Calculations on a Ga atom (with a share of the trapped electrons; neighbours O at 1.80 and 1.93 Å; nearest metal In at 2.66 Å; 1.65 Å from the defect) at an O vacancy holding one H (charge -1; as H on metal; the missing O was bonded to 1 In and 2 Ga; nearest metals Ga at 1.6 Å, Ga at 1.8 Å, In at 2.3 Å, Zn at 3.2 Å and Zn at 3.2 Å) in low-density a-InGaZnO4 model with ρ = 4.75 g·cm⁻³ with HSE06 on r²SCAN geometries (remark: such values missed their lab check; a learned potential made the glass; metals trap two of the electrons, and in HSE06 such forms are almost never as stable as charge +1) yield a C_Q (e²qQ/h) of ⁷¹Ga of 53.2 MHz and a quadrupolar asymmetry parameter η_Q of 0.71.